First-principles data

ScZrCo2Al (Imm2) by r²SCAN => mean Bader basin volume (Sc) 10.9 Å³, mean Bader basin volume (Zr) 15.3 Å³, mean Bader basin volume (Co) 20.4 Å³, mean Bader basin volume (Al) 12.7 Å³
tetragonal ordered HgTe0.5S0.5 (#115) by r2SCAN+rVV10 => sunlight absorbed by an opaque piece 69 %, daylight through a 10 nm film 49 %, width of hyperbolic range 0.00 eV, mean interband ε2 from 800 to 2500 nm 4.4
trigonal KSrPuCl6 (#163) by HSE => calculated band gap 3.70 eV
Ti2Cr (Cmcm) by r²SCAN => states at the Fermi level 0.72 per eV per atom